formula, system, theory, remark, segregation energy from a substitutional site in bulk IrAl (negative if bound) (most stable site) [eV]
substitutional Cl on the Al site at the Σ3 (111)[1-10] symmetric tilt grain boundary of CsCl-type IrAl, one solute per 0.62 nm² of boundary area, r2SCAN meta-GGA, not checked against measurements, -1.91